Calculated properties

compound  symmetry  theory  remark  piezoelectric stress constant (e15) [C m⁻²]  piezoelectric stress constant (e22) [C m⁻²]  piezoelectric stress constant (e31) [C m⁻²]  piezoelectric stress constant (e33) [C m⁻²]
silver chromium diselenide  R3m, no. 160  r2SCAN and PBEsol+U  signs depend on the cell's orientation  0.01  -0.15  0.00  -0.24